Crystal, Space group, Case, Theory, Result, observed
monoclinic Sn₃Si₂GeO₁₂, "P2, No. 3", 2.5 GPa, DFT-PBE, maximum distance from Ge to its first-shell neighbors 1.782 angstrom; relative change in volume ΔV/V0 -6.895 %, -
3R-AgCrO₂, -, -, PBE0, calculated band gap 3.51 eV, band gap = 1.68 eV
hexagonal TaSiC₂, "P6₃mc, No. 186", -, AM05, mean density of states in a window of roughly ±0.2 eV centred on EF 0.338 states/eV per atom, -
1:2 ordered perovskite Ba₃MgNb₂O₉, -, 10 GPa, WC, CBM effective mass 0.67 m0, -